DFT results

When the reaction Mo(CO)6 → Mo(CO)5* + CO at a full inhibitor layer of butanoic acid (bound by nPrCOOH + OH* → C4H7O2* + H2O; 3.4 per nm²) on amorphous SiO2 film surface with an areal OH density of 4.1/nm² (1.45 nm² cell, gas at 10 Pa) is calculated with transition-state theory on ωB97M-V//r2SCAN+rVV10 (remark: not checked against measurements; one patch of a glass that a learned potential made; the slab has a lower form; with estimated vibrations), the common logarithm of the forward reaction rate coefficient (per second, from the adsorbed state) at 250 °C is -0.4.